Computed values

At the r²SCAN+rVV10 level, MnZrF6 (space group R-3) shows a net magnetic moment μ of 0.62 μ_B/atom.
According to rev-vdW-DF2, tetragonal SrRhSn (space group P4/nmm, no. 129) has a lowest zone-center optical phonon frequency (negative if imaginary) of 72.00 1/cm.
According to PET-OMAD-S (machine-learned potential), rhombohedral YNbN<sub>2</sub> (space group R-3m, no. 166) has a ΔE<sub>f</sub> of -1.60 eV/atom.
At the HSE06 level, γ-CuTi-type TiAg (remark: doubtful) shows an electronic DOS in a window of about ±0.2 eV centered on the Fermi energy of 0.303 states/eV per atom and a mean Fermi speed of 4.335 10⁵ m/s.
At the LDA level, Al3P2As (space group I-4m2) (+2% biaxial strain in the (001) plane) shows an E<sub>strained</sub> − E<sub>unstrained</sub> of 6.149 meV atom⁻¹ and an average in-plane stress (tensile positive) of 2.329 GPa.
At the AM05 level, monoclinic ordered Ba<sub>2</sub>Se<sub>0.5</sub>S<sub>2.5</sub> (space group Cm, no. 8) (remark: doubtful: it includes the strain energy of another functional's geometry) shows a ΔE<sub>f</sub> of -1.56 eV/atom.
At the PBEsol level, tetragonal ordered Sn<sub>0.5</sub>Ge<sub>3.5</sub>C (space group I-4m2, no. 119) ((100) plane strained biaxially by +1%) (remark: without LO-TO splitting) shows a highest phonon wavenumber at q = 0 (without LO–TO splitting) of 489 1/cm.
According to r2SCAN, monoclinic PbZn<sub>2</sub>SeTe<sub>2</sub> (space group Cm, no. 8) (same cell size and shape as PbCd<sub>2</sub>SeTe<sub>2</sub>) has a lowest zone-center optical phonon frequency (negative if imaginary) of 39.44 1/cm, an ε<sub>∞</sub> (isotropic average) of 7.818 and a n<sub>avg</sub> (long-wavelength limit, mean over directions) of 2.796.
At the r2SCAN level, trigonal HgZnSSe (space group P3m1, no. 156) shows a cell parameter a of 4.043 angstrom, a unit-cell parameter c of 6.834 angstrom, a crystal density of 6.471 g cm⁻³, an average nearest-neighbor distance ⟨d<sub>NN</sub>⟩ of 2.453 angstrom, a minimum first-shell coordination distance d<sub>min</sub> of Hg of 2.519 angstrom and a distance from mercury to the furthest atom in its first coordination sphere of 2.630 angstrom.
At the rVV10 level, monoclinic CdSn<sub>2</sub>I<sub>4</sub>Br<sub>2</sub> (space group C2/m, no. 12) shows an electron band mass of 0.37 m0.
According to HISS, cubic LuCu<sub>4</sub>In (space group F-43m, no. 216) ((001) plane strained biaxially by +3.6%) has a calculated band gap of 0.00 eV.
According to HSE06, tetragonal HfZrCuZn (space group P4mm, no. 99) has a calculated band gap of 0.00 eV.
At the HSE06 level, cubic Au<sub>3</sub>PS<sub>4</sub> (space group P-43m, no. 215) (remark: doubtful) shows a calculated band gap of 0.29 eV.
At the rev-vdW-DF2 level, RuAsSe (space group P21/c) shows a calculated direct gap E<sub>g</sub>,dir of 0.898 eV.
According to r2SCAN, trigonal Hg<sub>2</sub>Mg<sub>4</sub>SeTe<sub>5</sub> (space group P3m1, no. 156) (under uniaxial strain of +0.8% in the [11-20] direction) has a volume of 33.4 Å^3/atom.
According to r²SCAN+D3(BJ), rhombohedral Sc<sub>2</sub>CF<sub>2</sub> (space group R-3m, no. 166) ((0001) plane strained biaxially by +1.5%) has an E<sub>strained</sub> − E<sub>unstrained</sub> of 5.639 meV atom⁻¹ and an average in-plane stress (tensile positive) of 4.559 GPa.